{"formula": "bare α-Al2O3(0001)", "case": "surface O atom (bonded to 3 Al, and to Ta of the adsorbate; level with the adsorbate-free surface's top heavy atom; one of 3 alike) beside intact adsorbed TaCl5, coverage 0.73 per nm²", "xc": "r2SCAN+rVV10", "shortest bond length O-Al [Å]": 1.80, "longest bond length O-Al [Å]": 2.03, "bond length O-Ta (to the adsorbate) [Å]": 2.17}